Calculated properties

[rSCAN] GaAg₃ (space group P-6m2): N(E) within ~0.2 eV of E_F = 0.245 states/eV per atom, mean magnitude of the group velocity on the Fermi surface = 10.70 10⁵ m/s
[MS-PBEl] 1T-silicon ditelluride (remark: doubtful): N(E) within ~0.2 eV of E_F = 0.423 states/eV per atom
[LDA] FeSi (space group Pm-3m), at 9 GPa: N(E) within ~0.2 eV of E_F = 0.358 states/eV per atom, mean magnitude of the group velocity on the Fermi surface = 2.165 10⁵ m/s
[rVV10] Ge₂RuNbO₆ (space group R3): N(E) within ~0.2 eV of E_F = 0.446 states/eV per atom, spin polarization P close to the Fermi level = -65.72 %, largest atomic spin magnetic moment = 0.587 Bohr magnetons
[rVV10] vanadium diselenide (VSe₂) (space group P6₃/mmc), on the lattice of VS2: N(E) within ~0.2 eV of E_F = 0.485 states/eV per atom, spin polarization P close to the Fermi level = -23.88 %, largest atomic spin magnetic moment = 0.708 Bohr magnetons
[HSE06] ZrVW2 (space group P4/mmm): N(E) within ~0.2 eV of E_F = 0.978 states/eV per atom, mean magnitude of the group velocity on the Fermi surface = 4.918 10⁵ m/s, single-crystal elastic constant C11 = 235.2 GPa, single-crystal elastic constant C12 = 233.3 GPa, single-crystal elastic constant C13 = 156.7 GPa, single-crystal elastic constant C33 = 272.8 GPa
[PBEsol] NiPt₃Mn₄ (space group P4/mmm): N(E) within ~0.2 eV of E_F = 0.598 states/eV per atom, spin polarization P close to the Fermi level = -18.03 %, polycrystalline shear modulus in the Voigt-Reuss-Hill approximation = 72.71 GPa, modulus of elasticity (Hill average) = 192.1 GPa, single-crystal elastic constant C11 = 250.6 GPa, single-crystal elastic constant C12 = 108.6 GPa
[LDA] hexagonal Sb₂Te (space group P-3m1), +0.8% uniaxial strain along [1-100]: N(E) within ~0.2 eV of E_F = 0.088 states/eV per atom, strain-induced change in total energy = 0.304 meV atom⁻¹, uniaxial stress (+ tensile, − compressive) = 0.427 GPa
[optB88-vdW] PdBaAs₂ (space group Cmcm): N(E) within ~0.2 eV of E_F = 0.319 states/eV per atom
[BLYP] VMnF₆ (space group R-3): N(E) within ~0.2 eV of E_F = 0.836 states/eV per atom, spin polarization P close to the Fermi level = 100 %, largest atomic spin magnetic moment = 4.272 Bohr magnetons
[HSE06] Au₄Ti₃Zr (space group P4mm): N(E) within ~0.2 eV of E_F = 0.429 states/eV per atom
[LDA] beta1-AlCu₃, +2% biaxial strain in the (111) plane, other dimensions held: N(E) within ~0.2 eV of E_F = 0.259 states/eV per atom, mean magnitude of the group velocity on the Fermi surface = 12.01 10⁵ m/s, strain-induced change in total energy = 11.76 meV atom⁻¹, average in-plane normal stress (+ tensile, − compressive) = 7.790 GPa
[r2SCAN] AuPd₂La (space group R-3m): N(E) within ~0.2 eV of E_F = 0.392 states/eV per atom, mean magnitude of the group velocity on the Fermi surface = 6.681 10⁵ m/s, polarization-averaged intraband plasma energy = 4.915 eV, ab-plane unscreened plasma frequency = 5.505 eV, intraband plasma energy for polarisation parallel to the c axis = 3.445 eV, ρ × λ (directional average) = 14.90 10⁻¹⁶ Ω m²
[LDA] 2H-tantalum disulfide, +3% uniaxial strain along [1-100], other dimensions held: N(E) within ~0.2 eV of E_F = 0.834 states/eV per atom
[r²SCAN+SOC] In₂La₃ (space group I4/mmm): N(E) within ~0.2 eV of E_F = 1.245 states/eV per atom
[BLYP] Au₂MoMg (space group P4/mmm) (remark: doubtful): N(E) within ~0.2 eV of E_F = 0.529 states/eV per atom
[r2SCAN] Au₂IrMg₃ (space group P4/mmm): N(E) within ~0.2 eV of E_F = 0.256 states/eV per atom
[AM05] Ti2TaMo3 (space group Cmmm): N(E) within ~0.2 eV of E_F = 1.454 states/eV per atom
[HSE06] Nb4Ru3Mo2 (space group P-3m1) (remark: doubtful: the average over energy may be far from the value at the Fermi level itself, and can even change the other way): N(E) within ~0.2 eV of E_F = 0.622 states/eV per atom
[N12] lead dioxide (PbO₂) (space group C2/m), at 12 GPa: N(E) within ~0.2 eV of E_F = 0.203 states/eV per atom
[OFR2] AlZn₄Sc (space group F-43m): N(E) within ~0.2 eV of E_F = 0.470 states/eV per atom
[LDA] TiOs2Ge (space group Fm-3m): N(E) within ~0.2 eV of E_F = 0.061 states/eV per atom
[PBEsol] WNb (space group Cmmm): N(E) within ~0.2 eV of E_F = 0.612 states/eV per atom, mean magnitude of the group velocity on the Fermi surface = 7.636 10⁵ m/s, polarization-averaged intraband plasma energy = 8.177 eV, ρ × λ (directional average) = 6.713 10⁻¹⁶ Ω m²
[LDA] CaCuSi3 (space group I4mm): N(E) within ~0.2 eV of E_F = 0.205 states/eV per atom
[PBEsol] Al₂Cu₂RhPtTi₂ (space group P-4m2) (remark: doubtful: the average over energy may be far from the value at the Fermi level itself, and can even change the other way): N(E) within ~0.2 eV of E_F = 0.655 states/eV per atom
[BLYP] ZnPdHf₄ (space group Cmmm): N(E) within ~0.2 eV of E_F = 0.480 states/eV per atom
[PBEsol] La₂Cu₂GeSn (space group P-6m2): N(E) within ~0.2 eV of E_F = 0.415 states/eV per atom, polycrystalline shear modulus in the Voigt-Reuss-Hill approximation = 43.86 GPa, modulus of elasticity (Hill average) = 111.0 GPa, single-crystal elastic constant C11 = 157.7 GPa, single-crystal elastic constant C12 = 58.81 GPa, single-crystal elastic constant C13 = 53.75 GPa
[LDA+U] Ga₂CrSe₄ (space group P-3m1), on the lattice of CrGa2S4: N(E) within ~0.2 eV of E_F = 0.349 states/eV per atom, spin polarization P close to the Fermi level = 70.95 %, largest atomic spin magnetic moment = 3.612 Bohr magnetons
[WC] W₂TaS₄ (space group C2/m), on the lattice of VW2S4: N(E) within ~0.2 eV of E_F = 0.560 states/eV per atom
[WC] NbRuAl2 (space group P4/mmm): N(E) within ~0.2 eV of E_F = 0.589 states/eV per atom, mean magnitude of the group velocity on the Fermi surface = 3.992 10⁵ m/s
[r²SCAN+SOC] ZnNb₂Ta₃ (space group P4/mmm): N(E) within ~0.2 eV of E_F = 0.921 states/eV per atom
[PBEsol] ZnLaSi (space group P6₃/mmc): N(E) within ~0.2 eV of E_F = 0.757 states/eV per atom, polycrystalline shear modulus in the Voigt-Reuss-Hill approximation = 61.24 GPa, modulus of elasticity (Hill average) = 147.9 GPa, single-crystal elastic constant C11 = 181.8 GPa, single-crystal elastic constant C12 = 44.85 GPa, single-crystal elastic constant C13 = 48.35 GPa